First-principles data

VGe [P213] | r2SCAN | mean atomic volume: 14.2 A^3/atom